DFT results

When O₂(ads) on clean Nb(110) (coverage 0.81 per nm², reacted: split into 2 × O (on Nb), 1 O-O bond opened) is calculated with RPBE, the shortest O_ads–Nb_surf bond distance is 2.04 Å.